Computed values

| Crystal | Symmetry | Case | Functional | Remark | Formation energy per atom [eV atom⁻¹] |
|---|---|---|---|---|---|
| PdSnS | P213 | - | r2SCAN meta-GGA | - | -0.55 |
| Mg2NiBr6 | C2/m | sheet, 1 layer | DFT-LDA | doubtful: it includes the strain energy of another functional's geometry | -1.34 |
| rhombohedral Al4ZrTi2O12 | R-3 | - | HSE06 hybrid DFT | - | -3.23 |
| Zn2NI | Pnma | - | DFT (PBEsol) | - | -0.34 |
| Ta3Sn | Pm-3n | - | MACE-MPA-0 (machine-learned potential) | - | -0.07 |
| hexagonal Mg2Ni3As | P6_3/mmc | - | DFT (PBEsol) | - | -0.42 |
| monoclinic Na5AuBrCl3 | Cm | - | SCAN | doubtful: it includes the strain energy of another functional's geometry | -1.66 |
| hexagonal YAlCO | P6_3mc | - | r2SCAN+D3(BJ) | - | -1.90 |
| Ta4Al5 | I4/mmm | - | r2SCAN-L | doubtful: it includes the strain energy of another functional's geometry | -0.27 |
| tetragonal Mg12PdIn3 | P4/mmm | - | HSE06 hybrid DFT | doubtful: it includes the strain energy of another functional's geometry | -0.17 |
| tetragonal Ca4Pd2N | I4/mmm | - | rev-vdW-DF2 | doubtful: it includes the strain energy of another functional's geometry | -0.67 |
| monoclinic KGeF2Cl | P2_1/m | - | DFT-LDA | doubtful: it includes the strain energy of another functional's geometry | -2.22 |
| monoclinic In4S3Se3 | Pm | atomically thin sheet, 1-layer slab | r2SCAN+D3(BJ) | - | -0.66 |
| MgMnIn4Se5S3 | P1 | - | PET-OMat-S (machine-learned potential) | - | -0.62 |
| orthorhombic LuCuCoAsP | C222_1 | - | r2SCAN meta-GGA | - | -0.64 |
| Y3Pd3Ag2 | P63/mcm | - | PET-OMAD-S (machine-learned potential) | - | -0.61 |